DFT results

Within r2SCAN, Ta5Nb2Co6 (R-3m) is found to have an incompressibility K of 168 GPa.

Sr8PtSi2O14 (C2, #5) was studied in r2SCAN, where its incompressibility K equals 91.1 GPa.